crystal  system  theory  remark  overall free-energy barrier ΔG‡ (25 °C, largest climb from the reactants or any earlier minimum) [kJ/mol]  log10 of the Eyring rate constant per bond (s⁻¹) at 25 °C and 1 M etchant
Sn–O bond cleavage in Sn(OH)₃-OSn(OH)₂CH₃ (tin-oxo photoresist cluster model) by H₃PO₄ in aqueous solution  extra explicit waters: 3, etchant: 1 M, path: new group binds to the metal first  r²SCAN-D4/SMD//B3LYP-D4  this method missed its lab check; rough, as its top isn't a saddle; the metal has fewer neighbors than in many solids, so may react far more easily than its film; the metal may hold too few waters; ωB97M-V's barriers on metals are below measured ones; forms with a further bridge, which can be much lower, were left out  51.0  3.9